First-principles data

DFT (PBEsol) predicts that the (010) surface of MgCd2HgSe4 (Cm) (4.3 Å film) has a surface energy of 0.29 J/m².
DFT (PBEsol) gives Cs2 I6 Pd1(100) (I4/mmm, #139) (13.8 Å film) (remark: doubtful: it includes the strain energy of another functional's geometry) a surface energy of 0.13 J/m².
AM05 predicts that the (110) surface of rock-salt PbSe (Fm-3m) (11.0 Å film) (remark: doubtful: it includes the strain energy of another functional's geometry) has a surface energy of 0.43 J/m².
PET-OMat-S (machine-learned potential) predicts that the (001) surface of TaNi2 (I4/mmm) (15.6 Å film) has a surface energy of 2.40 J/m².
Measurements on Co (Fm-3m) find a mean surface energy of 1.95 J/m² (solid at melting point). MACE-MPA-0 (machine-learned potential) gives a (111)-oriented surface of cobalt (Co) (Fm$\bar{3}$m, #225) (14.2 Å film) a surface energy of 2.26 J/m².
PET-OMat-S (machine-learned potential) predicts that the (110) surface of HfPdBi (I4mm) (9.6 Å film) has a surface energy of 0.91 J/m².
PET-MAD-S 1.6 (machine-learned potential) predicts that ordered NbAs$_{0.5}$P$_{0.5}$(010) (Imm2, #44) (3.4 Å film) has a surface energy of 1.96 J/m².
CHGNet 0.3.0 (machine-learned potential) gives the (110) surface of MgGeP2 (I-42d) (4.1 Å film) a surface energy of 0.48 J/m².